formula & case & functional & remark & theoretical mean energy of the Sb p level in the gap (above the valence band edge) [eV] & theoretical bottom of the Sb p level in the gap (above the valence band edge) [eV] & theoretical top of the Sb p level in the gap (above the valence band edge) [eV] & filling of the Sb p level in the gap [%] & share on Sb of the Sb p level in the gap [%] \\
\hline
ZnSe (F-43m) with a substitutional antimony concentration of 1.4×10²¹ cm⁻³ (6.25% of the selenium sublattice) & periodically doped with neutral impurities, r2SCAN cell parameters from before doping, excluding SOC & r2SCAN & not checked against measurements; its carriers are neither clearly free nor bound; the valence band edge is ill-defined & 0.17 & -0.07 & 0.48 & 86 & 39 \\